We ran r²SCAN+rVV10 on the ligand transfer F* + SnCl4 → Cl* + SnFCl3, which hands Cl to a top Al atom (originally bonded to 5 F) on five-coordinate site of α-AlF₃(01-12) (1.92 nm² cell) (remark: this method missed its lab check on barriers; no saddle was found; the ligand ends on another atom) and found that its intrinsic activation energy (relative to the adsorbed reactant) is 2.17 eV.
When an O atom (bonded to 1 In, 1 Ga and 1 Zn; 3.80 Å from the defect) at interstitial H (charge -1; as a hydroxyl; nearest metals Ga at 2.4 Å, In at 2.5 Å, In at 2.6 Å, In at 2.8 Å and Ga at 3.0 Å) in reduced-density amorphous InGaZnO₄ (ρ = 4.75 g cm⁻³) is calculated with r²SCAN (remark: not checked against measurements; a learned potential made the glass; it may ionize in a larger cell; metals trap two of the electrons, and in HSE06 such forms are almost never as stable as charge +1; without the cell's charged background, about 0.2 eV higher per unit of positive charge; with the core hole its sign may differ), the O 1s XPS binding energy shift (initial-state approximation) referenced to the mean of all O sites in the defect-free film is -0.96 eV and the initial-state O 1s core-level shift (CLS) from the same atom's binding energy in the pristine structure is -0.92 eV.